Computed values

At the rMS-RPBEl level, trigonal AuNiPd$_{2}$Sn$_{2}$ in P3m1, #156 shows an enthalpy of formation of -0.3 eV/atom.
At the SOGGA11 level, Na2ThSb2 in P-3m1 (+1.5% shear strain between [1-100] and [11-20]) (remark: doubtful) shows a directionally averaged hole effective mass (harmonic mean) of 0.378 m0.
At the MS0 level, monoclinic MoNb$_{4}$Ta$_{2}$ in C2/m, #12 (pressure: 9 GPa) shows a density of states within about 0.2 eV of the Fermi energy of 1.066 states/eV per atom.
At the r2SCAN level, tetragonal Cd$_{4}$SSe$_{2}$Te in P4/mmm, #123 shows an enthalpy of formation of -0.6 eV/atom.